formula	symmetry	measured	theory	remark	formation energy from the elements [eV per atom]
MoNi₃Al₂	P4/mmm	-	PET-OMat-S (machine-learned potential)	-	-0.42
Cs₄HFBr₂	P2/m	-	DFT-PBEsol	-	-1.64
NiCuP₂	P-3m1	-	DFT-PBEsol	-	-0.26
BaSrHf₃Se₈	Cm	-	r2SCAN+D3(BJ)	-	-1.77
Ta₃C₂	P-3m1	-	vdW-DF3-opt2	-	-0.60
CsRbCdZnF₆	F-43m	-	AM05	-	-2.53
MgPbP2O8	C2/m	-	DFT-r2SCAN	-	-2.20
Zn₂SiO₄ (zinc silicate)	I-42d	Zn2SiO4 (R-3): formation enthalpy = -1636.7 kJ/mol (298 K)	DFT (LDA)	doubtful: it includes the strain energy of another functional's geometry	-2.29
Zn₆Se₂TeS₃	P1	-	GAM	-	-0.54
Cu₂TeF₆	R-3	-	PET-MAD-S 1.6+D3(BJ) (machine-learned potential)	-	-1.57
In₂PSb	P3m1	-	DFT-r2SCAN	-	-0.24
K₃BrCl₂F₆	C2/m	-	DFT-PBEsol	-	-1.77
Fe₇Pd	R-3m	-	SevenNet-l3i5 (machine-learned potential)	-	-0.07
MgAsPN₄	Cc	-	DFT (LDA)	doubtful: it includes the strain energy of another functional's geometry	-0.45
ZnAu2Sn	Fm-3m	-	r2SCAN+rVV10	-	0.03
CaCu₂GaAl	I-4m2	-	r2SCAN+SOC	-	-0.30
Ba₂OsH₆	Fm-3m	-	DFT-PBEsol	-	-0.59
Mg3CdO4	P-43m	-	DFT-PBEsol	-	-2.22
Zr₂AgAl₂	P4/mbm	-	DFT-HSE06	doubtful: it includes the strain energy of another functional's geometry	-0.42
Ti₂WZn	Fm-3m	-	vdW-DF2	-	-0.06
Hg3ZnS3Se	Pm	-	MACE-MPA-0 (machine-learned potential)	-	-0.29
ScTiCu₄Al₂	P4/mmm	-	DFT-PBEsol	-	-0.39
Au₂PtZn₄	R-3m	-	PET-MAD-S 1.6 (machine-learned potential)	-	-0.33
Ga2GeSb2Te7	P-3m1	-	rVV10	-	-0.12